Calculated properties

With RPA@r2SCAN, we obtain for trigonal CaBeAsH [P3m1] an E_f of -0.82 eV per atom.

With DFT-LDA, we obtain for orthorhombic CsKAgSb [Ama2] a highest Γ-point phonon frequency of the simulation cell of 204.4 cm-1.

Calculations on rhombohedral HgIn4Sb4S [R3m] with GGA-PBEsol (remark: without LO-TO splitting) yield a highest Γ-point phonon frequency of 292 cm-1.

Calculations on hexagonal Na2Be2PAs [P-6m2] with GGA-PBEsol yield a directional harmonic mean hole mass ⟨1/mh*⟩⁻¹ of 0.350 m₀, a Hill-averaged shear modulus GH of 37.52 GPa, a Hill-averaged Young's modulus of 89.94 GPa, an elastic stiffness constant C11 of 167.4 GPa and an elastic stiffness constant C12 of 38.16 GPa.